First-principles data

We ran DD-r2SCAN on Hg(Zr) in baddeleyite (zirconium dioxide) (M_tot = 0 μ_B at q = 0, M_tot = 1 μ_B at q = -1, metastable state at q = -1) (remark: one charge is never the lowest (negative U); such values missed their lab check) and found that its Eem for electron capture at q = 0 (vertical, if radiative) is 0.35 eV and its vertical optical transition energy for electron ionization at q = -1 is 3.44 eV.

When S(O) in baddeleyite-type hafnia (3-coordinate O site, mean O–Hf bond length 2.08 Å, spin-only moments 1 μB (charge +5) and 0 μB (charge +4)) is calculated with DD-r2SCAN (remark: it has rearranged away from the named sites; one charge is never the lowest (negative U); the same atoms are lower as another defect; an unsure charge correction; such values missed their lab check), the Eem for electron capture at q = +5 (vertical, if radiative) is 4.41 eV.

When C(i) in β-silicon nitride (M_tot = 1 μ_B at q = +3, M_tot = 0 μ_B at q = +2, metastable state at q = +2) is calculated with DD-r2SCAN (remark: such values missed their lab check), the Eem for electron capture at q = +3 (vertical, if radiative) is 4.08 eV and the vertical photoionisation energy for hole release from charge state +3 is 2.87 eV.

We ran HISS on the S(Si)–Ni(i) pair in silicon (M_tot = 0 μ_B at q = 0, M_tot = 1 μ_B at q = -1, metastable state at q = 0) (remark: it has rearranged away from the named sites; such values missed their lab check) and found that its Eem for electron capture at q = 0 (vertical, if radiative) is 0.40 eV, its vertical optical transition energy for electron ionization at q = -1 is 0.67 eV, its vertical emission energy for recombination of a valence band hole with the defect in charge state -1 is 0.76 eV and its vertical photoionisation energy for hole release from charge state 0 is 1.02 eV.